Calculated properties

trigonal YF3 [P-3c1], Ca dopant on an Y site, 1 in 6 by DFT (LDA) -> net μ_spin per cell 0.957 μ_B, maximum local spin moment 0.095 μ_B
tetragonal Zr5BN4 [I4/m], Hf dopant on a Zr site (next to 1 B and 5 N), 1 in 15 by DFT (r2SCAN) -> near-Fermi-level density of states (DOS, window half-width ≈ 0.4 eV) 0.265 states/eV per atom
rhombohedral IrF3 [R-3c], (10-10) facet, 5.7 Å film by DFT (r2SCAN) -> E_vac − E_CBM 5.8 eV
Cs3NaS2 [P-4m2] by hybrid DFT (HSE06) -> theoretical Eg 2.5 eV
hexagonal CdO [P63/m], (10-10) facet, 12.3 Å film by hybrid DFT (HSE06) -> E_vac − E_CBM 4.6 eV
tetragonal V8Au [I4/mmm], (110) facet, 6.3 Å film by DFT (r2SCAN) -> average nearest-neighbor distance 2.542 Å, film thickness (nucleus to nucleus) 4.441 Å, separation of the closest pair of atoms 2.506 Å
tetragonal CaTi2Ir2 [I4/mmm], (100) facet, 8.4 Å film by hybrid DFT (HSE06) -> theoretical Eg 0.0 eV
Mg3WN3 [Cmcm], (001) surface, 11.1 Å film by BLYP -> theoretical Eg 0.0 eV
orthorhombic Mo2C [Pnnm], (110) facet, 10.4 Å film by HISS -> near-Fermi-level density of states (DOS, window half-width ≈ 0.2 eV) 0.434 states/eV per atom
cubic BeO [F-43m], (110) facet, 8.1 Å film by DFT (PBEsol) -> IP 7.3 eV
Ag2ZnGeTe4 [I-42m], Bi substituting for Te, 1 in 16 by r²SCAN+D3(BJ)-ATM -> substitution energy 1.1 eV
BaHSeI [Cmc21] by DFT (PBEsol) -> directionally averaged hole effective mass (harmonic mean) 1.740 m_e
Ru4NiSi5 [C2/m], (100) surface, 17.6 Å film by TM -> near-Fermi-level density of states (DOS, window half-width ≈ 0.2 eV) 0.458 states/eV per atom
tetragonal La4Ag3Sn [I4/mmm], (100) facet, 8.1 Å film by hybrid DFT (HSE06) (remark: doubtful: it includes the strain energy of another functional's geometry) -> γ_surf 0.8 J/m^2
tetragonal Sc4AsSe3 [I4/mmm] by PET-OMat-S (machine-learned potential) -> ΔHf -1.6 eV per atom
KBiSSe [R3m] by hybrid DFT (HSE06) -> volume 29 Å³/atom